Computed values

r2SCAN run on tetragonal InAgPt6 [P4/mmm], -1% equibiaxial strain in (110) finished: electronic density of states near the Fermi level (within about 0.2 eV) = 0.850 states/eV per atom, strain energy = 2.443 meV/atom, ⟨σ_∥⟩ (tension positive) = -2.451 GPa
PW91 run on Ni2SeO [P4/mmm] (remark: doubtful) finished: formation energy from the elements = 0.02 eV atom⁻¹
PBE+U run on FeNi2As2O8 [Cmce] finished: net spin moment = 0.00 μ_B/atom
PBEsol run on tetragonal PdIrGe [P4/nmm] finished: volume = 15.4 Å3/atom
LDA run on trigonal copper aluminum oxide (CuAlO2) [P3m1] finished: formation energy from the elements = -1.92 eV atom⁻¹
PBE run on monoclinic ordered Hf0.5Ti0.5O2 [C2/m], +1.5% uniaxial strain parallel to [010] finished: hole conductivity effective mass (directional harmonic mean) = 1.924 m₀, strain energy = 2.046 meV/atom, σ_uniaxial (tensile > 0) = 3.405 GPa
PBEsol run on tetragonal Mn2HfSr3O9 [P4/mmm] (remark: not the ground state) finished: electronic density of states near the Fermi level (within about 0.4 eV) = 0.363 states/eV per atom, electron spin polarization in an energy window around E_F = 74.82 %, largest local magnetic moment (spin contribution) = 2.660 Bohr magnetons
PBE run on Na4SnS4 [P-421c], +2% uniaxial strain along [110] finished: strain averaged over the two transverse directions = -0.346 %